Simulation summary

rev-vdW-DF2 predicts that Si-terminated TaSi2(10-12) with 7.9 Si per nm² preadsorbed plus adsorbed atomic I (1.53 nm² cell) (remark: the surface itself rearranges) has a shortest bond from adsorbate I to surface Si of 2.46 Å.